{"compound": "a-InGaZnO4 (low density, 5.53 g/cc)", "system": "In atom (neighbours O at 2.10, 2.10, 2.19, 2.21, 2.22 and 2.35 Å; nearest metal In at 3.23 Å; 4.65 Å from the defect) at an O vacancy holding one H (charge 0; as H on metal; the missing O was bonded to 2 In and 1 Zn; nearest metals In at 1.9 Å, In at 2.3 Å, Zn at 2.4 Å, In at 3.2 Å and Zn at 3.3 Å)", "method": "HSE06 on r2SCAN geometries", "remark": "a learned potential made the glass; this form is never the stable one in HSE06", "net s spin on the atom (in its PAW sphere) [electrons]": 0.003, "net p spin on the atom (in its PAW sphere) [electrons]": 0.000, "net d spin on the atom (in its PAW sphere) [electrons]": 0.001}